Q: What does r2SCAN meta-GGA give for Mg3Ag2Al4 [C2/m, monoclinic]?
A: The interband contribution to ε_2 at 3 eV is 11 and the interband contribution to ε_2 at 5 eV is 2.0.

Task: estimate the r2SCAN meta-GGA result for Ca2In3Sn [Pmm2].
Answer: interband contribution to ε_2 at 0.5 eV 71, interband contribution to ε_2 at 0.75 eV 33, interband contribution to ε_2 at 1 eV 31, interband contribution to ε_2 at 1.25 eV 35, interband contribution to ε_2 at 1.5 eV 29 and interband contribution to ε_2 at 2 eV 15

Task: estimate the r2SCAN meta-GGA result for YTiGe3 [P6_3/mmc, hexagonal].
Answer: interband contribution to ε_2 at 0.5 eV 30, interband contribution to ε_2 at 0.75 eV 30, interband contribution to ε_2 at 1 eV 26, interband contribution to ε_2 at 1.25 eV 33, interband contribution to ε_2 at 1.5 eV 26 and interband contribution to ε_2 at 2 eV 20

Q: What does r2SCAN meta-GGA give for Pd2AuAl3 [P4/mmm, tetragonal]?
A: The interband contribution to ε_2 at 0.5 eV is 31, the interband contribution to ε_2 at 0.75 eV is 11, the interband contribution to ε_2 at 1 eV is 5.4, the interband contribution to ε_2 at 1.25 eV is 4.0, the interband contribution to ε_2 at 1.5 eV is 4.4 and the interband contribution to ε_2 at 2 eV is 14.

Task: estimate the r2SCAN meta-GGA result for CaYGa4 [P6/mmm].
Answer: interband contribution to ε_2 at 0.5 eV 26, interband contribution to ε_2 at 0.75 eV 18, interband contribution to ε_2 at 1 eV 16, interband contribution to ε_2 at 1.25 eV 19, interband contribution to ε_2 at 1.5 eV 21 and interband contribution to ε_2 at 2 eV 17

Task: estimate the r2SCAN meta-GGA result for LuRhIn [Pnma, orthorhombic].
Answer: interband contribution to ε_2 at 3 eV 15 and interband contribution to ε_2 at 5 eV 6.4

Task: estimate the r2SCAN meta-GGA result for ZrZnIn [Cmmm, orthorhombic].
Answer: interband contribution to ε_2 at 0.5 eV 45, interband contribution to ε_2 at 0.75 eV 42, interband contribution to ε_2 at 1 eV 30, interband contribution to ε_2 at 1.25 eV 26, interband contribution to ε_2 at 1.5 eV 22 and interband contribution to ε_2 at 2 eV 14

Q: What does r2SCAN meta-GGA give for Ba2Zn2SnSi [P-6m2]?
A: The interband contribution to ε_2 at 0.5 eV is 10, the interband contribution to ε_2 at 0.75 eV is 11, the interband contribution to ε_2 at 1 eV is 7.9, the interband contribution to ε_2 at 1.25 eV is 23, the interband contribution to ε_2 at 1.5 eV is 18 and the interband contribution to ε_2 at 2 eV is 12.

Q: What does r2SCAN meta-GGA give for LaNiSi [I4_1md, tetragonal]?
A: The interband contribution to ε_2 at 3 eV is 11 and the interband contribution to ε_2 at 5 eV is 7.5.

Q: What does r2SCAN meta-GGA give for BaLa2Zn3 [P4/mmm, tetragonal]?
A: The interband contribution to ε_2 at 0.5 eV is 57, the interband contribution to ε_2 at 0.75 eV is 44, the interband contribution to ε_2 at 1 eV is 29, the interband contribution to ε_2 at 1.25 eV is 26, the interband contribution to ε_2 at 1.5 eV is 23 and the interband contribution to ε_2 at 2 eV is 18.

Task: estimate the r2SCAN meta-GGA result for La2Ru2Ga2B [C2/m, monoclinic].
Answer: interband contribution to ε_2 at 3 eV 14 and interband contribution to ε_2 at 5 eV 7.5

Task: estimate the r2SCAN meta-GGA result for La2YRh4As3 [P-4m2, tetragonal].
Answer: interband contribution to ε_2 at 3 eV 16 and interband contribution to ε_2 at 5 eV 8.1

Q: What does r2SCAN meta-GGA give for B27 TiSi?
A: The interband contribution to ε_2 at 3 eV is 12 and the interband contribution to ε_2 at 5 eV is 12.

Q: What does r2SCAN meta-GGA give for Hf4MoZn3 [P4/mmm, tetragonal]?
A: The interband contribution to ε_2 at 3 eV is 18 and the interband contribution to ε_2 at 5 eV is 8.4.

Q: What does r2SCAN meta-GGA give for HfTaMnFe [F-43m, cubic]?
A: The interband contribution to ε_2 at 3 eV is 29 and the interband contribution to ε_2 at 5 eV is 12.

Q: What does r2SCAN meta-GGA give for Sc4Ir2Al [R-3m]?
A: The interband contribution to ε_2 at 0.5 eV is 42, the interband contribution to ε_2 at 0.75 eV is 33, the interband contribution to ε_2 at 1 eV is 25, the interband contribution to ε_2 at 1.25 eV is 23, the interband contribution to ε_2 at 1.5 eV is 16 and the interband contribution to ε_2 at 2 eV is 13.

Q: What does r2SCAN meta-GGA give for V2Cr2Al [R-3m, rhombohedral]?
A: The interband contribution to ε_2 at 3 eV is 27 and the interband contribution to ε_2 at 5 eV is 9.4.

Q: What does r2SCAN meta-GGA give for Y2PtGa3 [Fmmm, orthorhombic]?
A: The interband contribution to ε_2 at 0.5 eV is 49, the interband contribution to ε_2 at 0.75 eV is 35, the interband contribution to ε_2 at 1 eV is 18, the interband contribution to ε_2 at 1.25 eV is 17, the interband contribution to ε_2 at 1.5 eV is 16 and the interband contribution to ε_2 at 2 eV is 17.

Task: estimate the r2SCAN meta-GGA result for MgHfAuZn [F-43m, cubic].
Answer: interband contribution to ε_2 at 3 eV 11 and interband contribution to ε_2 at 5 eV 6.6

Q: What does r2SCAN meta-GGA give for UFe3B2 [P6/mmm, hexagonal]?
A: The interband contribution to ε_2 at 0.5 eV is 56, the interband contribution to ε_2 at 0.75 eV is 40, the interband contribution to ε_2 at 1 eV is 36, the interband contribution to ε_2 at 1.25 eV is 32, the interband contribution to ε_2 at 1.5 eV is 33 and the interband contribution to ε_2 at 2 eV is 26.

Task: estimate the r2SCAN meta-GGA result for HfZrRh4Zn2 [P4/mmm].
Answer: interband contribution to ε_2 at 0.5 eV 54, interband contribution to ε_2 at 0.75 eV 55, interband contribution to ε_2 at 1 eV 47, interband contribution to ε_2 at 1.25 eV 39, interband contribution to ε_2 at 1.5 eV 32 and interband contribution to ε_2 at 2 eV 13

Q: What does r2SCAN meta-GGA give for V6RhCu [Pm-3, cubic]?
A: The interband contribution to ε_2 at 3 eV is 16 and the interband contribution to ε_2 at 5 eV is 9.0.

Task: estimate the r2SCAN meta-GGA result for TiW2 [Fmmm].
Answer: interband contribution to ε_2 at 3 eV 18 and interband contribution to ε_2 at 5 eV 19

Task: estimate the r2SCAN meta-GGA result for TiRu6Ga5 [Cmmm, orthorhombic].
Answer: interband contribution to ε_2 at 3 eV 19 and interband contribution to ε_2 at 5 eV 8.0

Q: What does r2SCAN meta-GGA give for Zr2C [R-3m, rhombohedral]?
A: The interband contribution to ε_2 at 3 eV is 8.7 and the interband contribution to ε_2 at 5 eV is 8.8.

Q: What does r2SCAN meta-GGA give for Sr5Ga5Si [P-6m2, hexagonal]?
A: The interband contribution to ε_2 at 3 eV is 11 and the interband contribution to ε_2 at 5 eV is 5.4.

Task: estimate the r2SCAN meta-GGA result for Cu2Au5Zn2 [C2/m, monoclinic].
Answer: interband contribution to ε_2 at 3 eV 7.0 and interband contribution to ε_2 at 5 eV 4.5

Q: What does r2SCAN meta-GGA give for NbMo [Pm-3m, cubic]?
A: The interband contribution to ε_2 at 0.5 eV is 47, the interband contribution to ε_2 at 0.75 eV is 32, the interband contribution to ε_2 at 1 eV is 27, the interband contribution to ε_2 at 1.25 eV is 29, the interband contribution to ε_2 at 1.5 eV is 27 and the interband contribution to ε_2 at 2 eV is 19.

Task: estimate the r2SCAN meta-GGA result for CaMg9Au2 [I4_1/amd, tetragonal].
Answer: interband contribution to ε_2 at 0.5 eV 121, interband contribution to ε_2 at 0.75 eV 73, interband contribution to ε_2 at 1 eV 61, interband contribution to ε_2 at 1.25 eV 39, interband contribution to ε_2 at 1.5 eV 28 and interband contribution to ε_2 at 2 eV 13

Q: What does r2SCAN meta-GGA give for VW6Mo [Cmmm, orthorhombic]?
A: The interband contribution to ε_2 at 3 eV is 22 and the interband contribution to ε_2 at 5 eV is 24.

Task: estimate the r2SCAN meta-GGA result for Pt4Cu5Ag [Pmmm, orthorhombic].
Answer: interband contribution to ε_2 at 3 eV 12 and interband contribution to ε_2 at 5 eV 4.9

Q: What does r2SCAN meta-GGA give for MnRh2Zn [Fm-3m, cubic]?
A: The interband contribution to ε_2 at 3 eV is 15 and the interband contribution to ε_2 at 5 eV is 8.1.